DFT results

rhombohedral Li3Ti3Ta5Ir8Si8(11-20) slab (#160)
functional: r2SCAN meta-GGA
work function: 3.68 eV

monoclinic sodium titanium niobium nitride (NaTi2Nb2N5) (#12), (103) surface
functional: r2SCAN meta-GGA
work function: 2.45 eV

rhombohedral yttrium zirconium nitride (YZrN2) (#166), (10-14) surface
functional: r2SCAN meta-GGA
work function: 1.72 eV

orthorhombic intermetallic Sr2Cu2Ga(110) slab (#71)
functional: r2SCAN meta-GGA
work function: 2.16 eV